Computed values

amorphous-phase InGaZnO₄, In atom (bonded to 6 O; 3.61 Å from the defect) at interstitial H (charge +1; as a hydroxyl; nearest metals Ga at 2.6 Å, In at 2.6 Å, Zn at 2.6 Å, Zn at 2.9 Å and Ga at 3.2 Å) by r2SCAN (remark: such values missed their lab check, which had only other elements; a learned potential made the glass; includes a lasting rearrangement of the glass) -> ¹¹⁵In quadrupolar coupling constant C_Q -171 MHz, quadrupolar asymmetry 0.68